With r2SCAN+rVV10, we obtain for C12H8MnN6O5 (space group P-1) a N 2p PDOS per atom integrated over occupied states of 3.1, a centre of gravity of the occupied N 2p states with respect to the top of the valence band of -5.43 eV, a H 1s PDOS per atom integrated over occupied states of 0.6 and a centre of gravity of the occupied H 1s states with respect to the top of the valence band of -7.72 eV.
With r2SCAN+rVV10, we obtain for TlMgNpBr$_6$ (space group #163) an effective density of states in the valence band at 300 K of 1.4e+21 per cm³, a VB1–VB2 splitting in the spin channel of the VBM of 0.00 eV and a ΔE to VB top of opposite spin of 1.17 eV.
With r2SCAN, we obtain for Y$_3$PtIn$_3$Ge$_2$ (space group #189) a bulk modulus B$_0$ of 84 GPa.
Calculations on SnF4 (space group I41/a) with HSE06 yield a calculated VBM–CBM gap of 5.74 eV.
With r2SCAN shifted to the HSE06 gap, we obtain for Ag$_3$GaS$_3$ (space group #14) a refractive index for 589 nm light polarised parallel to the b-axis of 2.83, a refractive index at 589 nm nearly normal to the bc plane of 2.83 and a n (λ = 589 nm, E at 9° to c) of 3.07.
With r2SCAN+rVV10, we obtain for Ta2VS6 (space group Cm) a d$_{NN}$(V–S) of 2.42 Å and a d$_{NN}$(Ta–S) of 2.45 Å.
Calculations on C$_{28}$H$_{16}$N$_{10}$NiS$_4$ (space group #82) with r2SCAN+rVV10 yield a d$_{NN}$(C–H) of 1.08 Å, a closest N–N contact distance of 1.30 Å, a d$_{NN}$(C–N) of 1.32 Å, a closest C–C contact distance of 1.38 Å, a d$_{NN}$(C–S) of 1.74 Å and a d$_{NN}$(Ni–N) of 2.04 Å.
Calculations on LiCeGe$_2$ (space group #62) with r2SCAN yield an absorption cross section per unit volume of a small sphere in water from 400 to 700 nm of 11 μm²/μm³ and an absorption cross section per unit volume of a small sphere in water from 700 to 1350 nm of 4.8 μm²/μm³.
Calculations on Mg$_2$Cu$_9$In (space group #166) with r2SCAN yield a closest Cu–Cu contact distance of 2.42 Å, a d$_{NN}$(Cu–In) of 2.82 Å and a d$_{NN}$(Mg–Cu) of 2.82 Å.
With r2SCAN, we obtain for Nb5Pt4Zn (space group P4/mmm) a main component V$_{zz}$ of the EFG tensor at Zn of -3.81 ×10²¹ V/m², an EFG asymmetry parameter η at the Zn site of 0.00, a Zn quadrupolar coupling constant C$_Q$ (absolute value) of 11.2 MHz and a highest NQR transition frequency for Zn of 3.37 MHz.
Calculations on BiAs$_2$S$_4$ (space group #1) with r2SCAN+rVV10 yield an energy separation between the two highest valence bands of 0.26 eV.
Calculations on La$_5$Bi$_3$Br (space group #193) with r2SCAN+rVV10 yield a d$_{NN}$(La–Br) of 3.17 Å, a d$_{NN}$(La–Bi) of 3.34 Å and a closest La–La contact distance of 3.40 Å.